Computed values

Within r²SCAN, Sc4CoNi2Au (space group No. 166) is found to have a Sc 3d contribution to N(E_F) in states per eV per Sc atom of 0.44, a Co 3d contribution to N(E_F) in states per eV per Co atom of 0.24, a Ni 3d contribution to N(E_F) in states per eV per Ni atom of 0.41 and an Au 5d contribution to N(E_F) in states per eV per Au atom of 0.12.

ζ-V4C3 was studied in r²SCAN, where its V 3d contribution to N(E_F) in states per eV per V atom equals 0.67 and its C 2p contribution to N(E_F) in states per eV per C atom equals 0.065.

HfGe (space group No. 63) was studied in r²SCAN, where its Hf 5d contribution to N(E_F) in states per eV per Hf atom equals 0.42, its Ge 4s contribution to N(E_F) in states per eV per Ge atom equals 0.029 and its Ge 4p contribution to N(E_F) in states per eV per Ge atom equals 0.12.

Within r²SCAN, Ni2GaAl3 (space group No. 115) is found to have a Ni 3d contribution to N(E_F) in states per eV per Ni atom of 0.36, a Ga 4s contribution to N(E_F) in states per eV per Ga atom of 0.043, a Ga 4p contribution to N(E_F) in states per eV per Ga atom of 0.38 and an Al 3p contribution to N(E_F) in states per eV per Al atom of 0.34.

Within r²SCAN, Sr9In3O2 (space group No. 164) is found to have a Sr 4d contribution to N(E_F) in states per eV per Sr atom of 0.54, an In 5s contribution to N(E_F) in states per eV per In atom of 0.008, an In 5p contribution to N(E_F) in states per eV per In atom of 1.23 and an O 2p contribution to N(E_F) in states per eV per O atom of 0.004.

Within r²SCAN, Th3P4-type U3As4 (space group No. 220) is found to have a U 6d contribution to N(E_F) in states per eV per U atom of 0.11, a U 5f contribution to N(E_F) in states per eV per U atom of 0.83, an As 4s contribution to N(E_F) in states per eV per As atom of 0.004 and an As 4p contribution to N(E_F) in states per eV per As atom of 0.072.

Within r²SCAN, Pd2Pt5B2 (space group P-1) is found to have a Pd 4d contribution to N(E_F) in states per eV per Pd atom of 0.50, a Pt 5d contribution to N(E_F) in states per eV per Pt atom of 0.60 and a B 2p contribution to N(E_F) in states per eV per B atom of 0.13.

Sc6Cu2Zn (space group No. 71) was studied in r²SCAN, where its Sc 3d contribution to N(E_F) in states per eV per Sc atom equals 0.84, its Cu 3d contribution to N(E_F) in states per eV per Cu atom equals 0.080 and its Zn 3d contribution to N(E_F) in states per eV per Zn atom equals 0.012.

Within r²SCAN, BaLaSi (space group Pnma) is found to have a Ba 5d contribution to N(E_F) in states per eV per Ba atom of 0.56, a La 5d contribution to N(E_F) in states per eV per La atom of 0.67, a La 4f contribution to N(E_F) in states per eV per La atom of 0.058 and a Si 3p contribution to N(E_F) in states per eV per Si atom of 0.13.

Within r²SCAN, CaCu2Al3 (space group No. 63) is found to have a Ca 3d contribution to N(E_F) in states per eV per Ca atom of 0.21, a Cu 3d contribution to N(E_F) in states per eV per Cu atom of 0.048 and an Al 3p contribution to N(E_F) in states per eV per Al atom of 0.18.

RhSe2 (space group No. 62) was studied in r²SCAN, where its Rh 4d contribution to N(E_F) in states per eV per Rh atom equals 0.15 and its Se 4p contribution to N(E_F) in states per eV per Se atom equals 0.14.

La10Ga3Te3 (space group No. 189) was studied in r²SCAN, where its La 5d contribution to N(E_F) in states per eV per La atom equals 0.96, its La 4f contribution to N(E_F) in states per eV per La atom equals 0.088, its Ga 4s contribution to N(E_F) in states per eV per Ga atom equals 0.010, its Ga 4p contribution to N(E_F) in states per eV per Ga atom equals 0.55, its Te 5s contribution to N(E_F) in states per eV per Te atom equals 0.012 and its Te 5p contribution to N(E_F) in states per eV per Te atom equals 0.064.